Calculations on a S_P center in rhombohedral Al₂NP (space group R-3m) (1-in-7 replacement) with SCAN yield an average DOS within approximately ±0.4 eV of the Fermi level of 0.156 states/eV per atom.
Calculations on cubic MnCoAlSi (space group F-43m) with PBEsol (remark: doubtful) yield an average DOS within approximately ±0.4 eV of the Fermi level of 0.706 states/eV per atom.
Calculations on a Cu_Fe center in rhombohedral FeNiSi₄ (space group R-3m) (1-in-4 replacement) with r2SCAN yield an average DOS within approximately ±0.4 eV of the Fermi level of 0.271 states/eV per atom.
Calculations on a Te_S center in a sheet of NbS₂ (1-in-24 replacement) with PW91 yield an average DOS within approximately ±0.4 eV of the Fermi level of 0.478 states/eV per atom.
Calculations on a neutral C-on-Si antisite (site 4 of 6) in Si2GeC (space group P1) (36-atom cell) with PW91 yield an average DOS within approximately ±0.4 eV of the Fermi level of 0.077 states/eV per atom.
Calculations on W substituting for Nb (site 1 of 2) in Nb4TiN5 (space group I4/mmm) (1 in 20) with r2SCAN yield an average DOS within approximately ±0.4 eV of the Fermi level of 0.414 states/eV per atom.
Calculations on a V_Bi⁰ center in rocksalt YBi (32-atom simulation cell) with PW91 yield an average DOS within approximately ±0.4 eV of the Fermi level of 0.274 states/eV per atom.
With LDA, we obtain for a V_Ni⁰ center in Ni (27-atom simulation cell) an average DOS within approximately ±0.4 eV of the Fermi level of 1.514 states/eV per atom, an electron spin polarization in an energy window around EF of -63.27 %, a cell spin magnetic moment of 16.12 Bohr magnetons and a maximum local spin moment of 0.680 Bohr magnetons.